Calculated properties

According to revPBE, B1 CTi has a c33 of 490 GPa, a c44 of 167 GPa and a c66 of 167 GPa. When it is measured, the C44 is 175 GPa (NaCl structure).

At the rVV10 level, CoSc2 (I4/mcm) shows a magnetic moment per atom of 0.0 μB per atom.